DFT results

When a sheet of MoTe2 (two layers, turned 180°, Te over Te) is calculated with HSE06@PBE, the calculated lowest direct bandgap is 1.519 eV.